First-principles data

Task: estimate the r2SCAN on HSE06 geometries result for a Cr_Si center in beta-silicon nitride (q = -1, S = 3/2, approximate Cs symmetry).
Answer: net spin on all the Cr atoms 2.65 electrons, net spin on all the N atoms 0.23 electrons and net spin on all the Si atoms 0.12 electrons